Simulation summary

crystal  space group  system  functional  remark  result
amorphous In-Ga-Zn-O (In:Ga:Zn = 4:1:1)  -  In atom (bonded to 5 O; 3.18 Å from the defect) at interstitial H (charge -1; as a hydroxyl; nearest metals Ga at 2.5 Å, In at 2.6 Å, In at 2.7 Å, Ga at 2.8 Å and In at 3.1 Å)  DFT-r2SCAN  such values missed their lab check, which had only other elements; a learned potential made the glass; metals trap two of the electrons, and in HSE06 such forms are almost never as stable as charge +1; includes a lasting rearrangement of the glass  nuclear quadrupole interaction constant C_Q(¹¹⁵In) 302 MHz; η_Q 0.49
Zr₃Al₃C₅  P6₃/mmc, #194  r2SCAN structure  r2SCAN + Boltzmann transport with a constant mean free path  this method missed its lab check; so anisotropic that a polycrystal's value can lie far from the mean; numerically unsure, as it hardly conducts in one direction  low-field ordinary Hall constant at 295 K for a field applied along the a direction (positive if hole-like) -4.73 ×10⁻¹⁰ m³/C; low-field ordinary R_H (295 K, H ∥ c) -6.34 ×10⁻¹⁰ m³/C; ordinary Hall coefficient R_0 in the weak-field limit at 295 K, averaged over directions (negative for electron-like carriers) -5.26 ×10⁻¹⁰ m³/C
dimer-reconstructed (100) face of Si₀.₅Ge₀.₅ with OH bound to each dimer's silicon atom and H to its germanium partner, alternating sides along the row  -  etch step (*Ge)(*GeH)(*Si)Si(OH) + HF(g) + H2O(g) → (*Ge)(*GeH)(*Si)SiF + H2O(g) + H2O(g) (HF replacing OH, with H2O as the proton's relay), at the Si that starts bonded to O at 1.66, Si at 2.36, Ge at 2.40 and Ge at 2.47 Å, whose 1.66 Å bond breaks, 1.22 nm² cell  rev-vdW-DF2//r2SCAN+rVV10  r2SCAN+rVV10 missed its lab check on barriers; one random arrangement of the alloy; the saddle covers only part of the step  barrier height ΔE‡ above the adsorbed pre-reaction complex 0.42 eV; energy of the transition state with respect to the infinitely separated reactants -0.83 eV; reverse barrier from the adsorbed products 0.29 eV; overall activation energy (maximum energy rise from any state to any later state, desorption included) 0.87 eV
tetragonal (P42/nmc) ZrO2 with Ca on 6.25% of the cation sites and compensating vacancies on 3.12% of the O sites  -  stress-free, one quasi-random Zr30Ca2O62 cell  HSE06 on r2SCAN+rVV10 geometries  not checked against measurements; the polar phase is strongly distorted  E_HOMO − E_HOMO(polar Pca2_1 phase), anion-aligned -0.13 eV; anion-aligned conduction band edge, with the polar Pca21 phase's conduction band edge as zero 0.14 eV
otherwise hydrogen-terminated Si(001) 2x1 surface with rebonded SB-type steps  -  reaction Si2H6(g) → Si2H5* + H* (dissociative adsorption) at the two atoms of the upper terrace's last dimer (bare Si and bare Si), 4.73 nm² cell  transition-state theory on RPBE//r2SCAN+rVV10  r2SCAN+rVV10 missed its lab check on barriers; a bare dimer is flat rather than buckled in some state  log10 of the gas-surface reaction rate in s⁻¹ per free site at a reactant gas pressure of 1 Torr and 400 °C -0.8; log10 of the gas-surface reaction rate in s⁻¹ per free site at a reactant gas pressure of 1 Torr and 600 °C -0.2; log10 of the gas-surface reaction rate in s⁻¹ per free site at a reactant gas pressure of 1 Torr and 800 °C 0.2; log10 of the gas-surface reaction rate in s⁻¹ per free site at a reactant gas pressure of 1 Torr and 1000 °C 0.5
gas-phase dissociation GeMe3(SMe) → GeMe3 + SMe  -  -  B2GP-PLYP-D3(BJ)//ωB97X-D3(BJ)  not checked against measurements  BDE(0 K) 3.39 eV
amorphous In-Ga-Zn-O (In:Ga:Zn = 5:1:6)  -  Zn atom (bonded to 4 O; 2.38 Å from the defect) at interstitial H (charge -1; as a hydroxyl; nearest metals Zn at 2.3 Å, Zn at 2.4 Å, In at 2.7 Å, In at 2.7 Å and In at 3.1 Å)  LAK on r2SCAN geometries  such values missed their lab check; a learned potential made the glass; metals trap two of the electrons, and in HSE06 such forms are almost never as stable as charge +1; includes a lasting rearrangement of the glass  electric quadrupole interaction constant C_Q(⁶⁷Zn) 19.1 MHz
the reaction H2* + F* → HF* + H* on Ru(0001)  -  -  rev-vdW-DF2  -  TS bond distance of the cleaving H–H bond 1.01 angstrom; H-F bond length in the transition state (forming bond) 1.28 angstrom; magnitude of the TS imaginary frequency with the slab atoms held fixed 808 cm-1; Q_ads^TS (Bader, net) -0.50 e; ZPE correction to E_a,fwd -0.02 eV